DFT results

At the PBE level, CsRbSn2Cl6 in P4/mmm shows a formation energy of -1.45 eV/atom.
According to SevenNet-0 (machine-learned potential), lithium aluminium oxide (LiAlO2) in #156 has a formation energy of -2.53 eV/atom. Experiment gives LiAlO2 (phase not stated) a formation enthalpy of -1188.7 kJ/mol (298 K).